reaction Co(CH3)Cl* + H* → CoCl* + CH4* on the Co(0001) surface
functional: rev-vdW-DF2
remark: the saddle is only one stage's, and another may be higher; DFT didn't follow the whole path
TS Co···C distance (bond cleavage): 2.00 Å
C-H bond length in the transition state (forming bond): 1.61 Å
modulus of the imaginary harmonic frequency of the transition structure on a rigid slab: 775 cm⁻¹
q_Bader(ads) at the TS: -0.35 e
zero-point energy correction to the forward activation energy: -0.01 eV

the reaction CoCp(CO)2* + H* → Co(CO)2* + CpH* on Co/Si-terminated CoSi2(110)
functional: rev-vdW-DF2
remark: the saddle is only one stage's, and another may be higher; DFT didn't follow the whole path
TS Co···C distance (bond cleavage): 2.12 Å
C-H bond length in the transition state (forming bond): 1.66 Å
modulus of the imaginary harmonic frequency of the transition structure on a rigid slab: 673 cm⁻¹
q_Bader(ads) at the TS: -0.51 e
zero-point energy correction to the forward activation energy: -0.05 eV

the reaction Co(C2H4)Cl* → CoCl* + C2H4* on Al/Co-terminated CoAl(110)
functional: rev-vdW-DF2
TS Co···C distance (bond cleavage): 3.11 Å
modulus of the imaginary harmonic frequency of the transition structure on a rigid slab: 81 cm⁻¹
q_Bader(ads) at the TS: -1.09 e
zero-point energy correction to the forward activation energy: 0.00 eV